monoclinic LaPb2PS6 in C2/m by PET-MAD-S 1.6 (machine-learned potential) (remark: without LO-TO splitting) -> highest phonon wavenumber at q = 0 (without LO–TO splitting) 361 cm⁻¹
orthorhombic GeSiO4 in Cmmm, +2% [001] uniaxial strain by rigid-ion Morse (force field) (remark: without LO-TO splitting) -> highest phonon wavenumber at q = 0 (without LO–TO splitting) 996 cm⁻¹